Computed values

Task: estimate the PBE+D3(BJ) result for CdPTe₃ (space group C2/m).
Answer: effective mass of electrons 0.33 m₀

Q: What does LDA give for a 2D slab of Ga₄SeS₃ (in-plane uniaxial ε = -0.8%, ⊥ shortest lattice translation)?
A: The effective mass of electrons is 0.23 m₀.